First-principles data

HISS run on cubic indium sesquioxide, N(i) defect, net magnetization 1 μB (q = +2), 2 μB (q = +1) (remark: one vibration describes it poorly; the carrier changes its orbital on the way; the host also self-traps holes; from an extrapolated curve; such barriers missed their lab check, and real ones can be far lower) finished: ΔEb for hole capture, q = +1 (classical, from potential energy curves along the configuration coordinate) = 0.14 eV, nonradiative hole capture barrier in the Marcus approximation, charge state +1 before capture = 0.05 eV
hybrid DFT (HSE06) run on indium monophosphide, In(P) defect, net magnetization 0 μB (q = +4), 1 μB (q = +3) (remark: one charge is never the lowest (negative U); the carrier changes its orbital on the way; from an extrapolated curve; such barriers missed their lab check, and real ones can be far lower) finished: electron capture barrier Eb (classical, CCD, initial charge state q = +4) = 0.12 eV
DFT (r2SCAN) run on gallium monoarsenide, Sn(As) defect, net magnetization 1 μB (q = 0), 0 μB (q = -1) (remark: depends on the cell's size; from an extrapolated curve; such barriers missed their lab check, and real ones can be far lower) finished: electron capture barrier Eb (classical, CCD, initial charge state q = 0) = 0.66 eV, ΔEb for hole capture, q = -1 (classical, from potential energy curves along the configuration coordinate) = 0.05 eV
hybrid DFT (HSE06) run on β-Ga2O3 (space group C2/m), N on O's site next to a vacancy of O, on the O site with 4 Ga neighbours at a mean 2.01 Å and the O site with 3 Ga neighbours at a mean 1.87 Å, net spin 0 μB at charge +3 and 1 μB at charge +2 (remark: a lower electronic state was found; the pair isn't bound at some charges; from an extrapolated curve; such barriers missed their lab check, and real ones can be far lower) finished: electron capture barrier Eb (classical, CCD, initial charge state q = +3) = 0.04 eV, Marcus barrier height for electron trapping at the defect with charge +3 = 0.00 eV
HISS run on antiferrodistortive strontium titanium oxide, vanadium-on-Ti substitution, net magnetization 1 μB (q = 0), 2 μB (q = -1) (remark: the carrier changes its orbital on the way; depends on the cell's size; may include a distortion of the host itself; from an extrapolated curve; such barriers missed their lab check, and real ones can be far lower) finished: ΔEb for hole capture, q = -1 (classical, from potential energy curves along the configuration coordinate) = 0.57 eV
DFT (r2SCAN) run on monoclinic hafnium dioxide, V(O)-H(i) complex, at the O site with 4 Hf neighbors (average distance 2.20 Å), spin moment 0 μB in the -1 charge state and 1 μB in the -2 charge state (remark: from an extrapolated curve; such barriers missed their lab check, and real ones can be far lower) finished: electron capture barrier Eb (classical, CCD, initial charge state q = -1) = 0.16 eV, Marcus barrier height for electron trapping at the defect with charge -1 = 0.16 eV
hybrid DFT (HSE06) run on wurtzite GaN (space group P63mc), As on N's site next to B on Ga's site, net spin 1 μB at charge +1 and 0 μB at charge 0 (remark: such barriers missed their lab check, and real ones can be far lower) finished: electron capture barrier Eb (classical, CCD, initial charge state q = +1) = 1.13 eV, Marcus barrier height for electron trapping at the defect with charge +1 = 1.53 eV, nonradiative hole capture barrier in the Marcus approximation, charge state 0 before capture = 0.00 eV
DFT (r2SCAN) run on rutile germanium oxide, Pt(Ge) defect, net magnetization 1 μB (q = +1), 0 μB (q = 0) (remark: such barriers missed their lab check, and real ones can be far lower) finished: electron capture barrier Eb (classical, CCD, initial charge state q = +1) = 1.24 eV